Simulation summary

DSH run on C₂H₈N₂ [P2₁/c] finished: theoretical band-gap energy = 8.09 eV